{"formula": "rhombohedral RbTlSe", "sg": "R3m", "case": "keeping the RbTlS lattice", "xc": "DFT (r2SCAN)", "⟨d_NN⟩ [Å]": 3.039, "mean bond length between the Se site and its 6 nearest neighbours [Å]": 3.101}